Computed values

AlKSe2 (space group I4/mcm) by r2SCAN meta-GGA (remark: doubtful) -> directional harmonic mean hole mass ⟨1/m_h*⟩⁻¹ 1.203 m_e
NbAlSr2O6 (space group C2/m) by SOGGA (remark: doubtful) -> directional harmonic mean hole mass ⟨1/m_h*⟩⁻¹ 1.143 m_e
PbO (space group P4/nmm) by r2SCAN+rVV10 -> directional harmonic mean hole mass ⟨1/m_h*⟩⁻¹ 1.873 m_e
Pb4MgSeTe4 (space group I4/mmm) by DFT-LDA (remark: doubtful) -> directional harmonic mean hole mass ⟨1/m_h*⟩⁻¹ 0.166 m_e